DFT results

Cs2HgSe (Fm-3m, #225), lattice fixed to that of Cs2HgTe | GW (G0W0 from LDA) | computed energy band gap: 2.54 eV
MoSn2 (P6222, #180), +1.6% equibiaxial strain in (0001) | SevenNet-l3i5 (machine-learned potential) (remark: doubtful: it relaxed to a cell whose proportions differ from the given one's by over 8%; without LO-TO splitting) | highest optical phonon frequency at Γ: 188 cm⁻¹
Tl3AsSe3 (R3m, #160), -2% equibiaxial strain in (10-10) | PBE | m_e*: 0.24 m_e
HfGeSi4N8 (Pm), +1.2% biaxial strain in the (001) plane | PBEsol | atomic volume: 11.9 A^3/atom
CaMgNH (I41md, #109), +1.5% biaxial strain parallel to (100), zero out-of-plane strain | LDA | E_strain: 3.148 meV/atom | mean in-plane normal stress in the tension-positive convention: 2.481 GPa
KCu3O2 (R-3m) | SevenNet-l3i5 (machine-learned potential) (remark: without LO-TO splitting) | highest optical phonon frequency at Γ: 526 cm⁻¹
HfWS3Se (P3m1, #156) | rev-vdW-DF2 | ρ_calc: 7.333 g/cm^3 | mean distance to the closest neighbouring atom: 2.504 Å | lattice constant a: 3.458 Å | unit-cell edge length c: 11.75 Å | ⟨d_NN⟩ (W site, 6-fold coordination): 2.462 Å
SnSSe (C2/m), -2.25% uniaxial strain along [010], other dimensions held | LDA | computed minimum direct band gap: 0.880 eV
Re2WTiTe8 (Pm, #6) | rev-vdW-DF2 (remark: doubtful: it includes the strain energy of another functional's geometry) | ΔE_f: -0.15 eV per atom
GaTe (P63/mmc, #194) | r2SCAN (remark: doubtful: it includes the strain energy of another functional's geometry) | energy relative to the P-6m2 phase: 254.0 meV/atom
Ge3Si (P3m1), +2.4% biaxial strain in the (0001) plane, other dimensions held | PBEsol | lowest zone-center optical phonon frequency (negative if imaginary): 50.50 cm⁻¹
TaMoW2 (P2/m) | WC (remark: doubtful: it includes the strain energy of another functional's geometry) | ΔE_f: -0.09 eV per atom
Ag5CuIn2 (Pmm2, #25), uniaxial strain ∥ [010]: +1% | PBE | d_max from In to its first coordination shell: 3.023 Å | avg. transverse strain ε_T: -0.371 %
MnAlO3 (P-1, #2) | PBE | lattice constant a: 4.818 Å | b-axis length: 4.951 Å | unit-cell edge length c: 5.196 Å | ρ_calc: 4.457 g/cm^3 | mean distance to the closest neighbouring atom: 1.876 Å
SrAl2PbO6 (P4/mmm), at 16 GPa | PET-OMAD-S (machine-learned potential) | atomic volume: 9.8 A^3/atom
NbCd3 (Pm-3m) | r2SCAN | DOS near E_F (about ±0.2 eV): 0.409 states/eV per atom | average Fermi velocity: 4.966 10⁵ m/s | VRH shear modulus G: 52.57 GPa | E_VRH: 135.4 GPa | elastic constant C11: 155.2 GPa | elastic constant C12: 82.15 GPa